First-principles data

InSbTe3 in Pnma, two-dimensional (2D) nanosheet, 3-layer-thick film | LDA | IP 5.13 eV